First-principles data

HSE06 gives an ordered CuGaTe1.5Se0.5(11-1) slab in C2 (CuTe termination above GaTe, from the bulk band edges) an IP of 5.21 eV. r²SCAN predicts that the (001) surface of Bi2TeO6 in Cmce (ending in half a plane of O over O) has a surface energy per unit area of 1.11 J/m2. r2SCAN+rVV10 with HSE06 band edges gives a Mg vacancy defect in ordered Mg0.5Zn0.5Te0.5Se0.5 in R3m (in the growth environment that most promotes this defect) (remark: further charges may be stable) a formation energy at the VBM for charge state +2 of 2.38 eV, a formation energy at the VBM for charge state -1 of 2.42 eV and a formation energy at the VBM for charge state -2 of 3.34 eV. r2SCAN with HSE06 band edges predicts that Te replacing Sb in Tb3Cu3Sb4 in I-43d (in the growth environment that most promotes this defect) (remark: further charges may be stable) has a formation energy at the VBM for charge state +1 of 0.46 eV and a formation energy at the VBM for charge state 0 of 1.03 eV. HSE06 predicts that the Cd self-interstitial in ordered Cd0.75Zn0.25Se in P-43m (remark: further charges may be stable) has a transition level ε(2+/1+) measured from the VBM of 1.63 eV, a transition level ε(2+/1+) measured down from the CBM of 0.07 eV, a transition level ε(1+/0) measured from the VBM of 1.68 eV and a transition level ε(1+/0) measured down from the CBM of 0.02 eV. r²SCAN gives a BaSiN2(021) slab in Cmce (SiN2 termination above Ba) a surface energy per unit area of 1.06 J/m2. r2SCAN with HSE06 band edges predicts that Li replacing Zn in BaZn3Sn4O12 in Im-3 (in the growth environment that most promotes this defect) has a formation energy (EF = Eg/2) of 1.19 eV. r2SCAN with HSE06 band edges gives interstitial S in CdZnS2 in Pna21 (in the growth that favours it most) a formation energy at the VBM for charge state +3 of 1.34 eV, a formation energy at the VBM for charge state +2 of 0.83 eV, a formation energy at the VBM for charge state +1 of 1.10 eV, a formation energy at the VBM for charge state 0 of 1.78 eV and a formation energy at the VBM for charge state -2 of 7.05 eV. r²SCAN predicts that the (10-10) surface of NbMnSi in P-62m (ending in Nb over Si) has a local magnetic moment of the topmost Mn atoms of 3.59 Bohr magnetons. HSE06 predicts that P on the Ga site in zinc-blende gallium monophosphide has a transition level ε(2+/1+) measured from the VBM of 1.05 eV, a transition level ε(2+/1+) measured down from the CBM of 1.21 eV, a transition level ε(1+/0) measured from the VBM of 1.38 eV, a transition level ε(1+/0) measured down from the CBM of 0.89 eV, a transition level ε(0/1−) measured from the VBM of 1.95 eV and a transition level ε(0/1−) measured down from the CBM of 0.31 eV. r2SCAN+rVV10 gives a neutral Na vacancy defect in NaBaTbBr6 in P-31c (Na-rich chemical potentials) an unrelaxed defect formation energy of 5.02 eV and a net magnetic moment change without the 4f contribution of 1 Bohr magnetons. HSE06 predicts that a B1 silver monochloride(110) slab (AgCl termination above AgCl, from the bulk band edges) has an electron affinity of 4.75 eV. In the lab, AgCl (Fm-3m) shows an electron affinity of 3 eV.